Task: estimate the r2SCAN result for TlPd<sub>2</sub>Ac in Pmma.
Answer: incompressibility 73 GPa

Task: estimate the r2SCAN+rVV10 result for β-GaLiO<sub>2</sub>.
Answer: incompressibility 98 GPa

Task: estimate the r2SCAN result for CuPdDy<sub>2</sub> in P2<sub>1</sub>/m.
Answer: incompressibility 82 GPa

Q: What does r2SCAN give for OsNbB in Pbam?
A: The incompressibility is 315 GPa.

Task: estimate the r2SCAN result for Hf<sub>3</sub>ScN<sub>4</sub> in Pm-3m.
Answer: incompressibility 268 GPa

Q: What does r2SCAN+rVV10 give for SnBeAg<sub>2</sub>S<sub>4</sub> in I-42m?
A: The incompressibility is 70 GPa.

Q: What does PBEsol give for AlZn<sub>2</sub>Sc<sub>3</sub> in Cmmm?
A: The incompressibility is 83 GPa.

Q: What does r2SCAN give for Ga<sub>3</sub>Ti<sub>5</sub>O in P6<sub>3</sub>/mcm?
A: The incompressibility is 144 GPa.

Task: estimate the r2SCAN result for GaSiO<sub>3</sub> in P1.
Answer: incompressibility 33 GPa

Q: What does r2SCAN give for ordered Ge<sub>0.125</sub>Si<sub>0.875</sub> in P-43m?
A: The incompressibility is 94 GPa.

Task: estimate the r2SCAN result for Bi<sub>6</sub>Al<sub>2</sub>Ca<sub>5</sub> in Pbam.
Answer: incompressibility 37 GPa

Task: estimate the r2SCAN result for TiSe<sub>2</sub>O<sub>6</sub> in P2<sub>1</sub>/c.
Answer: incompressibility 48 GPa